Within DFT (r2SCAN), ZrNiCuIn (space group F-43m) is found to have a nearest-neighbour Ni–In distance of 2.74 Å, a nearest-neighbour Zr–Cu distance of 2.74 Å and a nearest-neighbour Zr–Ni distance of 2.74 Å.

Within DFT (r2SCAN), Mg2HfSnO6 (space group R3) is found to have a shear modulus of elasticity of 99.4 GPa, a Young's modulus (Y) of 251 GPa, a Poisson's ratio of 0.26, a calculated density of 6.52 g/cc, a K of 175 GPa and a universal elastic anisotropy index of 0.03.

Within DFT (r2SCAN), Sc2Hf (space group Cm) is found to have an average QTAIM charge of Sc of 0.69 e and an average QTAIM charge of Hf of -1.37 e.

HfTiC2 (space group P4/mmm) was studied in DFT (r2SCAN), where its heat of formation equals -0.97 eV atom⁻¹.